DFT results

[rSCAN] rhombohedral NaAgCl2 (R-3m, rhombohedral) (remark: doubtful: it includes the strain energy of another functional's geometry): energy relative to the P3m1 order = 2.736 meV/atom
[PBE+D3(BJ)] WSSe (P-6m2), P-6m2 order with 35% unlike pairs: energy relative to the P3m1 order = 0.804 meV/atom
[PBE+D3(BJ)] trigonal ordered SnS1.6Se0.4 (P-3m1, trigonal), P-3m1-ordered, unlike-pair fraction 10%: energy relative to the P3m1 order = 0.112 meV/atom
[DFT (LDA)] monoclinic ordered Ga0.5In0.5N (Cm, monoclinic): energy relative to the P3m1 order = -19.56 meV/atom
[GFN1-xTB (tight binding)] trigonal ordered WS0.5Se1.5 (P-3m1, trigonal): energy relative to the P3m1 order = 4.510 meV/atom
[DFT (r2SCAN)] hexagonal Ti3NbAl2C2 (P-6m2, hexagonal) (remark: doubtful: it includes the strain energy of another functional's geometry): energy relative to the P3m1 order = -0.016 meV/atom
[DFT (LDA)] trigonal Sn3S2Se4 (P-3m1, trigonal), P-3m1-ordered, unlike-pair fraction 33% (remark: doubtful: it includes the strain energy of another functional's geometry): energy relative to the P3m1 order = 0.376 meV/atom
[DFT-PBE] Hf2ZrMoN4 (P-6m2), P-6m2 order with 14% unlike pairs (remark: doubtful: it includes the strain energy of another functional's geometry): energy relative to the P3m1 order = 4.287 meV/atom
[DFT (LDA)] PtSSe (C2) (remark: doubtful: it includes the strain energy of another functional's geometry): energy relative to the P3m1 order = 0.079 meV/atom
[DFT-PBE] trigonal TiTaNbC3 (P-3m1, trigonal), P-3m1-ordered, unlike-pair fraction 0% (remark: doubtful: it includes the strain energy of another functional's geometry): energy relative to the P3m1 order = 10.80 meV/atom
[PET-OMat-S (machine-learned potential)] trigonal ordered SnS0.5Se1.5 (P-3m1, trigonal), P-3m1-ordered, unlike-pair fraction 25% (remark: doubtful: it includes the strain energy of another functional's geometry): energy relative to the P3m1 order = -0.275 meV/atom
[DFT (LDA)] trigonal YScInN3 (P-3m1, trigonal), P-3m1-ordered, unlike-pair fraction 0% (remark: doubtful: it includes the strain energy of another functional's geometry): energy relative to the P3m1 order = -0.460 meV/atom
[DFT-PBEsol] HfTaNbC3 (P-3m1), P-3m1 order with 0% unlike pairs (remark: doubtful: it includes the strain energy of another functional's geometry): energy relative to the P3m1 order = 17.64 meV/atom
[WC] HfZrN2 (P-3m1), P-3m1 order with 25% unlike pairs (remark: doubtful: it includes the strain energy of another functional's geometry): energy relative to the P3m1 order = 0.644 meV/atom
[PBE+D3(BJ)] trigonal ordered MoS0.5Se1.5 (P-3m1, trigonal), P-3m1-ordered, unlike-pair fraction 20%: energy relative to the P3m1 order = 1.150 meV/atom
[DFT (LDA)] Al4Te2SeS (P3) (remark: doubtful: it includes the strain energy of another functional's geometry): energy relative to the P3m1 order = -3.946 meV/atom